When one K atom on suspended single-layer 1H-WSe2 with a vacancy cluster of one W plus its six nearest-neighbour Se atoms is calculated with rev-vdW-DF2 on r2SCAN+rVV10 geometries (remark: not checked against measurements; the empty opening is metastable; leaving the opening costs more), the Eb for penetration through the sheet, from the landing site is 0.75 eV. When single Zr atom on a pristine graphene monolayer without a substrate is calculated with r2SCAN+rVV10 (remark: not checked against measurements; assumes that the spin changes freely), the Eb for penetration through the sheet, from the landing site is 7.20 eV. When Ga/1H-MoS2 free-standing monolayer with one S2 double vacancy, both S atoms of a column removed (one Ga atom) is calculated with r2SCAN+rVV10 (remark: not checked against measurements), the Eb for penetration through the sheet, from the landing site is 2.93 eV. When one Ca atom on free-standing monolayer 1H-MoS2 with two neighbouring empty S columns is calculated with HSE06+rVV10 on r2SCAN+rVV10 geometries (remark: not checked against measurements; assumes that the spin changes freely), the Eb for penetration through the sheet, from the landing site is 3.52 eV. When one Sn adatom on free-standing monolayer h-BN with a four-atom hole (one N and its three neighbours) whose 6 rim atoms each carry one H is calculated with rev-vdW-DF2 on r2SCAN+rVV10 geometries (remark: not checked against measurements; assumes that the spin changes freely), the Eb for penetration through the sheet, from the landing site is 1.69 eV. We ran rev-vdW-DF2 on r2SCAN+rVV10 geometries on Na single atom on free-standing 1H-phase MoS2 monolayer with one Re dopant occupying one Mo site (remark: not checked against measurements) and found that its Eb for penetration through the sheet, from the landing site is 7.17 eV. We ran r2SCAN+rVV10 on single tungsten adatom on a suspended hexagonal SiO2 bilayer without defects (remark: not checked against measurements; the top is a crossing of two electronic states; a lower site may be missing; a trap on the path costs more to leave; assumes that the spin changes freely) and found that its Eb for penetration through the sheet, from the landing site is 1.40 eV. We ran rev-vdW-DF2 on r2SCAN+rVV10 geometries on a single Se atom on freestanding graphene with one C monovacancy (remark: r2SCAN+rVV10 missed the one such barrier measured; only between two bound sites, not for getting free; partly strain, at r2SCAN+rVV10's lattice constant) and found that its ΔE‡ for passage through the sheet (from the landing site) is 4.04 eV. We ran RPBE on r2SCAN+rVV10 geometries on single potassium adatom on suspended monolayer MoTe2 (1H polytype) without defects (remark: not checked against measurements) and found that its Eb for penetration through the sheet, from the landing site is 5.59 eV. When single tin adatom on suspended monolayer WSe2 (1H polytype) without defects is calculated with rev-vdW-DF2 on r2SCAN+rVV10 geometries (remark: not checked against measurements; assumes that the spin changes freely), the Eb for penetration through the sheet, from the landing site is 4.92 eV. We ran r2SCAN+rVV10 on one Au atom on suspended single-layer 1H-WSe2 with one O substituting for Se on the upper side (remark: not checked against measurements) and found that its energy barrier for penetration through the sheet from above, measured from the landing site is 4.07 eV and its crossing barrier from the lower face to the upper face, with the landed adatom as initial state is 4.09 eV. When single Zn atom on freestanding 1H-WS2 monolayer with one S vacancy in the top S layer is calculated with RPBE on r2SCAN+rVV10 geometries (remark: not checked against measurements), the energy barrier for penetration through the sheet from above, measured from the landing site is 5.60 eV and the crossing barrier from the lower face to the upper face, with the landed adatom as initial state is 5.97 eV. We ran rev-vdW-DF2 on r2SCAN+rVV10 geometries on one Ni atom on free-standing monolayer 1T-PtSe2 with one Se vacancy in the upper face (remark: not checked against measurements) and found that its energy barrier for penetration through the sheet from above, measured from the landing site is 1.28 eV. When one Pd atom on free-standing monolayer 1H-MoS2 with a vacancy of one Mo and three of its S neighbours (cut from the upper face) is calculated with RPBE on r2SCAN+rVV10 geometries (remark: not checked against measurements; assumes that the spin changes freely; leaving the opening costs more), the energy barrier for penetration through the sheet from above, measured from the landing site is 0.76 eV and the crossing barrier from the lower face to the upper face, with the landed adatom as initial state is 0.04 eV. When one Au atom on substrate-free graphene with a hexagonal six-atom vacancy whose 6 undercoordinated edge atoms are exchanged for O is calculated with rev-vdW-DF2 on r2SCAN+rVV10 geometries (remark: not checked against measurements; the saddle is unconfirmed), the Eb for penetration through the sheet, from the landing site is 0.65 eV. When Pd adatom on free-standing graphene with a divacancy having 4 edge C atoms substituted by O is calculated with rev-vdW-DF2 on r2SCAN+rVV10 geometries (remark: not checked against measurements), the Eb for penetration through the sheet, from the landing site is 2.20 eV. When a single Ag atom on free-standing graphene with a mono-H-terminated divacancy (4 rim atoms, one H each) is calculated with r2SCAN+rVV10 (remark: not checked against measurements), the Eb for penetration through the sheet, from the landing site is 2.32 eV. We ran RPBE on r2SCAN+rVV10 geometries on one Mg atom on free-standing pristine monolayer 1T-TiS2 (remark: not checked against measurements) and found that its Eb for penetration through the sheet, from the landing site is 2.62 eV. When one Sb atom on suspended single-layer 1H-WS2 with one O substituting for S on the upper side is calculated with HSE06+rVV10 on r2SCAN+rVV10 geometries (remark: not checked against measurements; assumes that the spin changes freely), the energy barrier for penetration through the sheet from above, measured from the landing site is 6.82 eV and the crossing barrier from the lower face to the upper face, with the landed adatom as initial state is 6.71 eV. We ran RPBE on r2SCAN+rVV10 geometries on one Bi atom on a freestanding ML h-BN membrane with a tetra-vacancy (N site and its three nearest-neighbour sites empty) (remark: not checked against measurements; leaving the opening costs more) and found that its Eb for penetration through the sheet, from the landing site is 0.30 eV. When isolated Bi atom on defective free-standing ML 1T-ZrS2 (one V_S, upper S sublayer) is calculated with rev-vdW-DF2 on r2SCAN+rVV10 geometries (remark: not checked against measurements; may not be converged), the energy barrier for penetration through the sheet from above, measured from the landing site is 3.47 eV and the crossing barrier from the lower face to the upper face, with the landed adatom as initial state is 3.47 eV. We ran r2SCAN+rVV10 on one Sb atom on free-standing monolayer 1H-WSe2 with two neighbouring empty Se columns (remark: not checked against measurements; leaving the opening costs more) and found that its Eb for penetration through the sheet, from the landing site is 1.61 eV. When one K atom on free-standing graphene with a single C vacancy is calculated with RPBE on r2SCAN+rVV10 geometries (remark: not checked against measurements), the Eb for penetration through the sheet, from the landing site is 8.76 eV. We ran RPBE on r2SCAN+rVV10 geometries on one Cr atom on free-standing monolayer 1H-MoTe2 with one Te vacancy in the upper face (remark: not checked against measurements; from below, a trap on the path costs more to leave) and found that its energy barrier for penetration through the sheet from above, measured from the landing site is 2.77 eV and its crossing barrier from the lower face to the upper face, with the landed adatom as initial state is 1.05 eV.